Computed values

theta-Al2O3 (space group C2/m, No. 12), missing Al atom adjacent to a N-for-O substitution (VAl–NO), charge -1, spin 1/2, on the Al site with 4 O at a mean 1.77 Å and the O site with 3 Al at a mean 1.79 Å, about C1 symmetry, nucleus: Al with 3 O at 1.74 to 1.78 Å and 1 N at 1.89 Å, 1.89 Å from the atom with the most spin by r2SCAN on HSE06 geometries (remark: this charge is never the stable one) => ²⁷Al quadrupolar coupling constant 10.7 MHz, Voronoi spin population of the atom 0.006 electrons
wurtzite AlN (space group P63mc), Ir on Al's site, charge -1, spin 3/2, about C3v symmetry, nucleus: Al with 4 N at 1.84 to 1.91 Å, 3.01 Å from the atom with the most spin, mean of 3 alike by r2SCAN on HSE06 geometries => ²⁷Al quadrupolar coupling constant -4.47 MHz, Voronoi spin population of the atom 0.012 electrons